- Sn2TiO4 (space group P42/mbc, #135), +1.5% [110] uniaxial strain: DFT (PBEsol) electron effective mass 1.18 mₑ
- Y3NbO7 (space group Pnma, #62): r2SCAN meta-GGA (remark: doubtful) electron effective mass 2.03 mₑ